DFT results

- amorphous GaZnO_x (Ga/Zn = 1/5), Zn atom (bonded to 3 O; to 4 O without the defect; 1.51 Å from the defect) at an O vacancy (charge 0; the missing O was bonded to 4 Zn; nearest metals Zn at 1.5 Å, Zn at 1.8 Å, Zn at 1.9 Å, Zn at 2.5 Å and Zn at 3.3 Å): HSE06 on r²SCAN geometries (remark: such values missed their lab check; a learned potential made the glass) ⁶⁷Zn NMR quadrupolar coupling parameter C_Q -16.2 MHz
- Pt in Fm-3m, Pt-site Be at the energy barrier top for 1/6[11-2] shear on (111): r²SCAN net atomic charge of Be from Bader analysis, site nearest the fault plane 1.63 e, nearest-neighbor distance of Be on the site nearest the fault plane 2.488 Å, Bader charge on Be in the bulk-like region far from the fault 1.63 e, d<sub>NN</sub>(Be) far from the fault 2.691 Å, ΔV<sub>rel</sub> at a site remote from the fault plane -5.1 Å³
- clean Si(111)-2×2 with adatoms, reaction GeH3SiH3(g) → GeH3* + SiH3* (dissociative adsorption; GeH3 goes to the Si adatom and SiH3 to the Si rest atom) at an adatom and the nearest rest atom (bare Si and bare Si), 1.54 nm² cell: transition-state theory on r²SCAN+rVV10 (remark: this method missed its lab check on barriers) log10 of the rate in s⁻¹ per unoccupied site for gas-phase reactant at 1 Torr crossing the barrier at 400 °C 0.6, log10 of the rate in s⁻¹ per unoccupied site for gas-phase reactant at 1 Torr crossing the barrier at 600 °C 0.9, log10 of the rate in s⁻¹ per unoccupied site for gas-phase reactant at 1 Torr crossing the barrier at 800 °C 1.1, log10 of the rate in s⁻¹ per unoccupied site for gas-phase reactant at 1 Torr crossing the barrier at 1000 °C 1.3, log10 of the rate constant in s⁻¹ from the adsorbed state at 400 °C 8.2, log10 of the rate constant in s⁻¹ from the adsorbed state at 600 °C 8.9
- the third intermediate in the aqueous cleavage of the Si-N bond of SiF3-NHSiH3 (a cluster model of silicon nitride) by HF2⁻, 6 further explicit waters, etchant at 1 mol/L, associative path; at this point: adduct: B3LYP-D4/C-PCM Si–N distance to the leaving group 1.947 Å, new Si–O bond length 1.640 Å, new bond–leaving group bond angle 88 deg
- first transition state (TS1) for OH⁻ attack on Si(OH)F<sub>2</sub>-OSiH<sub>3</sub> (a cluster representing SiO<sub>2</sub>) leading to Si–O bond rupture in water, 6 further explicit waters, etchant at 1 mol/L, associative path; at this point: Si-O forms: ωB97M-V/SMD//B3LYP-D4 Wiberg bond order between the central Si and the leaving O 0.68, IAO partial charge of the central Si 1.93 e, IAO charge on the leaving O -1.02 e, Si-O WBO (bond being formed) 0.26
- Rh in Fm-3m, ruthenium impurity atom on the (111) facet, vicinal (332) face without reconstruction, 12.3 Å terraces separated by close-packed B ledges (triangular microfacets), one Ru solute per 8.0 Å of ledge, replacing an outermost-layer Rh atom at the centre of the terrace: RPBE on rescaled PBEsol geometries (remark: relaxed with another moment than this method's) atomic magnetic moment of ruthenium 0.0 Bohr magnetons
- an extra Si atom in amorphous Ru50Zr50, relaxed from the largest voids, mean over sites: RPBE on r²SCAN geometries (remark: not checked against measurements; a learned potential made the glass) insertion energy relative to bulk Si -1.18 eV
- (001)-oriented polar orthorhombic Hf<sub>0.5</sub>Zr<sub>0.5</sub>O<sub>2</sub> (space group Pca2_1) between short-circuited (110)-oriented tungsten electrodes, 8 cation planes thick, ordered alloy, bcc W strained to fit the film, abrupt single-domain model, polarization counted from cubic fluorite, with Al in place of all the outermost cations and 1/2 O removed for each outermost cation at its top interface, at the bottom electrode: PBEsol on r²SCAN+rVV10 geometries (remark: the same calculation in r2SCAN+rVV10 missed its lab check; includes any change in the interface's bonding) change in the interfacial barrier E<sub>C</sub> − E<sub>F</sub> on ferroelectric switching (P away from minus toward the electrode) -0.49 eV